Simulation summary

formula	method	shortest bond from adsorbate C to surface Mo [Å]	shortest bond from adsorbate N to surface Mo [Å]	C-C bond length within the adsorbate [Å]	C-N bond length within the adsorbate [Å]
CH3C(CH3)N adsorbed on Mo(321)	rev-vdW-DF2	2.34	2.06	1.51	1.38